Calculated properties

Formula & System & Theory & Remark & Initial-state In 1s binding-energy shift (relative to its element's mean in the defect-free film) [eV] & Initial-state In 1s binding-energy shift (relative to the same atom without the defect) [eV] \\
\hline
InGaZnO$_{4}$ in a low-density amorphous state at 4.75 g/cm³ & In atom (bonded to 4 O and 1 H; to 4 O without the defect; 2.12 Å from the defect) at interstitial H (charge -1; as H on metal; nearest metals Zn at 1.7 Å, In at 2.1 Å, Zn at 2.9 Å, In at 2.9 Å and Ga at 3.3 Å) & r²SCAN & not checked against measurements; a learned potential made the glass; usually not the lowest form at this charge; without the cell's charged background, about 0.2 eV higher per unit of positive charge; with the core hole its sign may differ & 0.14 & -0.30 \\